According to DFT-PBE, neutral Ge_Zn (site 1 of 2) in Zn2GeSiN4 (Pc, No. 7) (32-atom cell) has a mean radial displacement of the defect's first coordination shell (positive outward) of 0.150 Å and a maximum host-atom displacement of 0.301 Å.

According to DFT-PBE, a neutral As-on-Sb antisite in SbAs4 (C2/m) (30-atom cell) has a mean radial displacement of the defect's first coordination shell (positive outward) of -0.070 Å and a maximum host-atom displacement of 0.141 Å.

According to DFT-PBE, neutral Vac_Si (next to 4 Si) in Si4Ge3Sn (P3m1, No. 156) (32-atom cell) has a mean radial displacement of the defect's first coordination shell (positive outward) of -0.029 Å and a maximum host-atom displacement of 0.433 Å.

According to PBE+D3(BJ), a neutral V vacancy in MoVS4 (P-6m2) (24-atom cell) has a mean radial displacement of the defect's first coordination shell (positive outward) of 0.073 Å and a maximum host-atom displacement of 0.088 Å.

At the DFT-r2SCAN level, a neutral Sn vacancy in Ni4Al3Sn (Im-3m) (32-atom cell) shows a mean radial displacement of the defect's first coordination shell (positive outward) of -0.068 Å and a maximum host-atom displacement of 0.072 Å.

At the DFT-PBEsol level, neutral Vac_Se (site 2 of 3) in Zn4TeSe3 (R3m, No. 160) (32-atom cell) shows a mean radial displacement of the defect's first coordination shell (positive outward) of -0.089 Å and a maximum host-atom displacement of 0.767 Å.

According to DFT-PBEsol, a neutral Li vacancy in LiCl (Immm) (under -2% of biaxial strain in the (110) plane, 32-atom cell) has a mean radial displacement of the defect's first coordination shell (positive outward) of 0.053 Å and a maximum host-atom displacement of 0.084 Å.

According to DFT (LDA), neutral Vac_C (next to 4 Nb) in NbSiC2 (P3m1, No. 156) (32-atom cell) has a mean radial displacement of the defect's first coordination shell (positive outward) of -0.197 Å and a maximum host-atom displacement of 0.276 Å.

At the DFT-PBE level, a neutral Zr vacancy (3-fold site) in Hf2Zr2N3 (R3m) (under -0.8% of biaxial strain in the (0001) plane (on the ordered crystal's own axes), 28-atom cell) shows a mean radial displacement of the defect's first coordination shell (positive outward) of 0.051 Å and a maximum host-atom displacement of 0.111 Å.

At the DFT-PBEsol level, neutral Vac_Ti (14-fold site) in omega-phase Ti (36-atom cell) shows a mean radial displacement of the defect's first coordination shell (positive outward) of 0.007 Å and a maximum host-atom displacement of 0.011 Å.

At the DFT-PBE level, neutral P_As in Ga4AlP3As2 (Cm, No. 8) (30-atom cell) shows a mean radial displacement of the defect's first coordination shell (positive outward) of -0.068 Å and a maximum host-atom displacement of 0.076 Å.

At the DFT-PBEsol level, neutral Vac_Si (8-fold site) in strontium silicide Sr5Si3 (I4/mcm, No. 140) (32-atom cell) shows a mean radial displacement of the defect's first coordination shell (positive outward) of 0.096 Å and a maximum host-atom displacement of 0.155 Å.

At the DFT-r2SCAN level, neutral Vac_Ta (site 1 of 4) in silver tantalum oxide Ag2Ta8O21 (C2/m, No. 12) (31-atom cell) (remark: doubtful: the cell, or its vacuum, may be too small for this result) shows a mean radial displacement of the defect's first coordination shell (positive outward) of 0.310 Å and a maximum host-atom displacement of 0.534 Å.

According to DFT-PBEsol, neutral Vac_Al in L12 AlFe3 (32-atom cell) has a mean radial displacement of the defect's first coordination shell (positive outward) of -0.048 Å and a maximum host-atom displacement of 0.048 Å.

According to r2SCAN+D3(BJ), a neutral S vacancy (next to 2 Ge and 1 Sn) in SnSiGe2S4Se4 (Pm) (24-atom cell) has a mean radial displacement of the defect's first coordination shell (positive outward) of 0.138 Å and a maximum host-atom displacement of 0.801 Å.

According to DFT-PBEsol, neutral Lu_Re in LuReNiAl intermetallic (F-43m, No. 216) (32-atom cell) has a mean radial displacement of the defect's first coordination shell (positive outward) of 0.173 Å and a maximum host-atom displacement of 0.203 Å.